Within vdW-DF2, a La(Ba) center in BaPbSn₂O₆ in #25 (1 of 4 replaced) (remark: doubtful: it includes the strain energy of another functional's geometry) is found to have an energy of substitution of -2.10 eV. Within PBEsol, a Li(Hg) center (site 2 of 2) in Hg₂GeSe₄ in #82 (1 of 10 replaced) is found to have an energy of substitution of -0.73 eV. A Se(Te) center (4-fold site) in MoSn₃S₄Te₄ in #8 (1 of 8 replaced) was studied in r2SCAN, where its energy of substitution equals -0.52 eV. Within r2SCAN, a P(N) center (next to 4 Hf) in LaCuHf₂N₄ in #63 (1 of 16 replaced) (remark: doubtful: two programs disagree under PBEsol) is found to have an energy of substitution of 1.82 eV. A Zn(Ga) center in Ta₅GaSi₂ in #69 (1 of 4 replaced) was studied in r2SCAN, where its energy of substitution equals 0.88 eV. An Y(Hf) center (site 2 of 2) in Hf₄GaGeC₂ in #187 (1 of 16 replaced) was studied in PBEsol, where its energy of substitution equals 0.79 eV. Within PBEsol, a Cd(Tl) center in Tl₂ZrBr₆ in #12 (1 of 8 replaced) is found to have an energy of substitution of 1.48 eV. Within PBEsol, Te substituting for Pb (3-fold site) in Pb3O4 in P42/mbc (1 in 12) is found to have an energy of substitution of 0.56 eV.